Calculated properties

Task: estimate the DFT (r2SCAN) result for a cadmium-on-tin substitution (Cd_Sn) (7-fold site) in Sn7Co3 (Im-3m) (sublattice concentration 1/28).
Answer: density of states within about 0.4 eV of the Fermi energy 0.400 states/eV per atom

Q: What does DFT (r2SCAN) give for ordered AlAs0.5Sb0.5 (R-3m)?
A: The volume is 21 Å³ per atom.

Q: What does r²SCAN-L give for Ni3RhSe8 (P-3m1)?
A: The density of states within about 0.4 eV of the Fermi energy is 0.404 states/eV per atom.

Q: What does DFT (r2SCAN) give for a (101)-oriented CoTa4P surface (P4/mcc) (3.8 Å slab)?
A: The mean nearest-neighbour distance is 2.499 angstrom, the slab thickness between the outermost nuclei is 2.683 angstrom and the minimum atomic pair distance r_min is 2.313 angstrom.

Q: What does HISS give for Ni7PtGe5Si3 (Pm)?
A: The density of states within about 0.4 eV of the Fermi energy is 0.202 states/eV per atom.

Task: estimate the AM05 result for a (010)-oriented CoTa surface (Cmcm) (8.3 Å slab).
Answer: workfunction 3.5 eV

Task: estimate the r²SCAN+D3(BJ) result for a phosphorus-on-nitrogen substitution (P_N) (5-fold site) in Nb4N5 (I4/m) (sublattice concentration 1/20).
Answer: energy of substitution 3.1 eV

Q: What does hybrid DFT (HSE06) give for a (0001)-oriented Ru3Ta surface (P6_3/mmc) (4.3 Å slab)?
A: The calculated electronic band gap is 0.0 eV.

Q: What does DFT (r2SCAN) give for a platinum-on-zinc substitution (Pt_Zn) in stannite SnZnCu2S4 (sublattice concentration 1/4)?
A: The energy of substitution is 2.4 eV.

Task: estimate the DFT (LDA) result for the (100) surface of Ag4Zn2Ga5 (C2/m) (9.5 Å film).
Answer: workfunction 4.6 eV

Task: estimate the DFT-PBEsol result for the (110) surface of ScTiCo2 (Fm-3m) (4.3 Å film).
Answer: density of states within about 0.2 eV of the Fermi energy 1.010 states/eV per atom and maximum atom-resolved spin moment 0.000 Bohr magnetons

Q: What does hybrid DFT (HSE06) give for a (11-20)-oriented AlLuMgO4 surface (R3m) (5.0 Å slab)?
A: The calculated minimum direct band gap is 4.533 eV.

Task: estimate the MACE-MPA-0 (machine-learned potential) result for a neutral As vacancy in Mg2Pd3As2 (C2/m) (28-atom cell, from the pure elements) (remark: doubtful: it relaxed to a cell whose proportions differ from the given one's by over 8%).
Answer: formation enthalpy 1.1 eV

Task: estimate the r²SCAN+rVV10 result for a phosphorus-on-sulfur substitution (P_S) (site 3 of 3) in AlLa3MgS7 (P6_3) (sublattice concentration 1/14).
Answer: total spin moment m_s of the cell 1 Bohr magnetons and maximum atom-resolved spin moment 0.417 Bohr magnetons

Q: What does TM give for a neutral Ti-on-Te antisite in TiSbTe (C2/m) (30-atom cell) (remark: doubtful: the average over energy may be far from the value at the Fermi level itself, and can even change the other way)?
A: The density of states within about 0.4 eV of the Fermi energy is 0.495 states/eV per atom.

Task: estimate the DFT-PBEsol result for a (11-20)-oriented CuSrAs surface (P6_3/mmc) (8.4 Å slab).
Answer: electron affinity (EA) 2.9 eV

Q: What does SevenNet-l3i5 (machine-learned potential) give for ZrGe3O8 (P2)?
A: The Debye temperature from elastic wave velocities is 558.9 K.

Q: What does DFT (r2SCAN) give for CeCoGe (P4/nmm)?
A: The density of states within about 0.2 eV of the Fermi energy is 1.325 states/eV per atom, the spin polarisation in the vicinity of the Fermi level is 64.84 % and the maximum atom-resolved spin moment is 0.747 Bohr magnetons.

Q: What does DFT-PBEsol give for the (100) surface of MgHoSn (I4/mmm) (4.4 Å film)?
A: The spin polarisation in the vicinity of the Fermi level is -75.62 % and the maximum atom-resolved spin moment is 3.422 Bohr magnetons.

Task: estimate the hybrid DFT (HSE06) result for a film, in (10-10) orientation, of Zn6Pt3Sr2 (roughly 13 angstroms thick, using the ordered phase's crystallographic axes, outermost platinum atoms replaced by gold).
Answer: density of states within about 0.2 eV of the Fermi energy 0.355 states/eV per atom

Task: estimate the hybrid DFT (HSE06) result for Zr3Pt2Ni (P21/m).
Answer: calculated electronic band gap 0.0 eV

Q: What does r²SCAN+SOC give for a cadmium-on-iridium substitution (Cd_Ir) in Cu3Au-type Ir3Ti (sublattice concentration 1/24)?
A: The density of states within about 0.4 eV of the Fermi energy is 0.655 states/eV per atom.

Task: estimate the hybrid DFT (HSE06) result for Zn4Au3Rh2 (P-3m1).
Answer: density of states within about 0.2 eV of the Fermi energy 0.209 states/eV per atom

Q: What does HISS give for a neutral nitrogen self-interstitial (N_i) in Ga3NAsSb (Cm) (36-atom supercell)?
A: The density of states within about 0.4 eV of the Fermi energy is 0.101 states/eV per atom.